[HSE06 hybrid DFT] monoclinic hafnium dioxide (space group No. 14), N on the O site paired with Nb on the Hf site (N_O–Nb_Hf), charge -1, spin 1/2, on the O site with 4 Hf at a mean 2.20 Å, about C1 symmetry, nucleus: Nb with 6 O at 2.05 to 2.26 Å and 1 N at 2.12 Å, part of the defect and with the most spin (remark: transition-metal guests' couplings missed their lab check; much of the isotropic part may be the PAW potential's error; the PAW potential put a test molecule's isotropic part far off; the orbital term is left out, and may be large): isotropic hyperfine parameter a(⁹³Nb) = -259 MHz
[PBEsol on HSE06 geometries] m-zirconium oxide, Nb on the Zr site paired with Y on the Zr site (Nb_Zr–Y_Zr), charge +1, spin 1/2, about C1 symmetry, nucleus: Nb with 7 O at 1.89 to 2.28 Å, part of the defect, 3.69 Å from the atom with the most spin (remark: transition-metal guests' couplings missed their lab check): isotropic hyperfine parameter a(⁹³Nb) = -3.29 MHz, anisotropic hyperfine constant b of ⁹³Nb (A∥ = a + 2b) = 0.23 MHz